Simulation summary

lithium chloride, film, in (10$\bar{1}$0) orientation,, about 14 Å thick, with Br for the outermost Cl by DFT-PBE => average nearest-neighbor distance 2.376 Å, vertical height h between the lowest and highest atoms 11.94 Å, separation between a replacement atom and the closest atom in the rest of the thin film 2.413 Å
MnNiTe$_{2}$(10$\bar{1}$0) surface [P$\bar{3}$m1, trigonal], 3.5 Å film by DFT-PBEsol => average nearest-neighbor distance 2.622 Å, slab thickness between the outermost nuclei 2.215 Å, minimum interatomic distance 2.577 Å
ordered Mg$_{0.5}$Cd$_{0.5}$Te(11$\bar{2}$0) surface [R3m, rhombohedral], 9.2 Å film by DFT-PBEsol => average nearest-neighbor distance 2.749 Å, slab thickness between the outermost nuclei 7.344 Å, minimum interatomic distance 2.739 Å
yttrium monoaluminate(11$\bar{2}$0) surface [R$\bar{3}$c, rhombohedral], 5.3 Å film by DFT-PBE => average nearest-neighbor distance 1.930 Å, slab thickness between the outermost nuclei 4.490 Å, minimum interatomic distance 1.817 Å
GeSc$_{2}$Te$_{4}$(1 0 0) surface [I$\bar{4}$m2, tetragonal], 8.7 Å film by DFT-PBEsol => average nearest-neighbor distance 2.789 Å, slab thickness between the outermost nuclei 6.743 Å, minimum interatomic distance 2.709 Å
TiSiC$_{2}$(11$\bar{2}$0) surface [P3m1, trigonal], 4.9 Å film by DFT-PBEsol => average nearest-neighbor distance 1.868 Å, slab thickness between the outermost nuclei 3.472 Å, minimum interatomic distance 1.796 Å
MoRu [P-6m2], (11-20) surface, 6.8 Å film by DFT-PBEsol => average nearest-neighbor distance 2.580 Å, slab thickness between the outermost nuclei 5.287 Å, minimum interatomic distance 2.551 Å
PtSSe [P21/m], sheet, 1 layer by r2SCAN+D3(BJ) => average nearest-neighbor distance 2.424 Å, vertical height h between the lowest and highest atoms 2.666 Å, a-axis lattice constant 3.603 Å, b 6.245 Å
β-Si3N4 [P63/m], (0001) surface, 7.3 Å film by DFT-PBE => average nearest-neighbor distance 1.693 Å, slab thickness between the outermost nuclei 6.445 Å, minimum interatomic distance 1.618 Å
Mg2Zn3S3Se2 [R3m], (11-20) surface, 3.9 Å film by DFT-PBEsol => average nearest-neighbor distance 2.318 Å, slab thickness between the outermost nuclei 2.777 Å, minimum interatomic distance 2.236 Å
MoGeSi(1 1 0) surface [I4mm, tetragonal], 9.3 Å film by DFT-PBE => average nearest-neighbor distance 2.571 Å, slab thickness between the outermost nuclei 7.175 Å, minimum interatomic distance 2.521 Å
PdAu2, (001) film, about 12 Å thick, with Cu for the outermost Au by DFT-PBE => average nearest-neighbor distance 2.659 Å, vertical height h between the lowest and highest atoms 8.981 Å, separation between a replacement atom and the closest atom in the rest of the thin film 2.564 Å
ordered W$_{0.75}$Mo$_{0.25}$(0 1 0) surface [Cmmm, orthorhombic], 8.9 Å film by DFT-PBEsol => average nearest-neighbor distance 2.663 Å, slab thickness between the outermost nuclei 6.556 Å, minimum interatomic distance 2.652 Å
YRu2Si2 [I4/mmm], (100) surface, 8.3 Å film by DFT-PBEsol => average nearest-neighbor distance 2.486 Å, slab thickness between the outermost nuclei 6.226 Å, minimum interatomic distance 2.327 Å
ordered Ga$_{0.4}$Al$_{0.6}$Sb(0 1 0) surface [Cm, monoclinic], 8.8 Å film by DFT-PBE => average nearest-neighbor distance 2.682 Å, slab thickness between the outermost nuclei 7.222 Å, minimum interatomic distance 2.669 Å
PbBi [P21/m], (010) surface, 17.9 Å film by DFT-PBEsol => average nearest-neighbor distance 3.233 Å, slab thickness between the outermost nuclei 15.68 Å, minimum interatomic distance 3.060 Å
CaFeCoP2 [I-4m2], (100) surface, 5.7 Å film by DFT-PBE (remark: doubtful) => average nearest-neighbor distance 2.322 Å, slab thickness between the outermost nuclei 4.300 Å, minimum interatomic distance 2.110 Å
TiRuO$_{4}$(1 0 0) surface [P$\bar{4}$2$_{1}$m, tetragonal], 4.6 Å film by DFT (r2SCAN) => average nearest-neighbor distance 1.834 Å, slab thickness between the outermost nuclei 4.335 Å, minimum interatomic distance 1.793 Å
LiTiO2 [I41/amd], (100) surface, 8.1 Å film by DFT-PBE => average nearest-neighbor distance 1.989 Å, slab thickness between the outermost nuclei 6.373 Å, minimum interatomic distance 1.893 Å
B11 ZrAg [P4/nmm], (100) surface, 5.2 Å film by DFT-PBEsol => average nearest-neighbor distance 2.864 Å, slab thickness between the outermost nuclei 3.373 Å, minimum interatomic distance 2.842 Å
copper thiogallate(11$\bar{2}$0) surface [P3m1, trigonal], 3.7 Å film by DFT-PBEsol (remark: doubtful) => average nearest-neighbor distance 2.192 Å, minimum interatomic distance 2.169 Å
TiTaAlC(11$\bar{2}$0) surface [P6$_{3}$mc, hexagonal], 4.6 Å film by DFT-PBE => average nearest-neighbor distance 2.232 Å, slab thickness between the outermost nuclei 3.048 Å, minimum interatomic distance 2.008 Å
Mg$_{2}$ZnO$_{3}$(0 1 0) surface [Immm, orthorhombic], 8.5 Å film by DFT-PBE => average nearest-neighbor distance 2.118 Å, slab thickness between the outermost nuclei 6.517 Å, minimum interatomic distance 2.089 Å
NiFe [P-6m2], (11-20) surface, 6.2 Å film by DFT-PBEsol => average nearest-neighbor distance 2.405 Å, slab thickness between the outermost nuclei 4.894 Å, minimum interatomic distance 2.394 Å